Computed values

At the r2SCAN meta-GGA level, sodium thioantimonate (space group I-43m) (remark: without LO-TO splitting) shows a highest-frequency Γ mode without LO–TO splitting of 378 cm^-1.
According to r2SCAN+rVV10, BaGeSe3 (space group Cmc21) (remark: without LO-TO splitting) has a highest-frequency Γ mode without LO–TO splitting of 308 cm^-1.